First-principles data

- AlSc [Pm-3m], Al-site Bi: optB86b-vdW on r2SCAN geometries (remark: not checked against measurements) solution energy of Bi relative to bulk Bi and bulk Al 0.98 eV
- single Ga interstitial in low-density amorphous SiO<sub>2</sub>, charge +1, Fermi level at mid-gap, mean over cells' lowest sites: r2SCAN+rVV10 on r2SCAN geometries (remark: not checked against measurements; the glass is a bond-switching model) incorporation energy with respect to bulk Ga 1.05 eV, E<sub>sol</sub> vs. isolated Ga atom -1.98 eV
- TaC [Fm-3m], In on Ta's site: RPBE on r2SCAN geometries (remark: not checked against measurements) solution energy of In relative to bulk In and bulk Ta 5.19 eV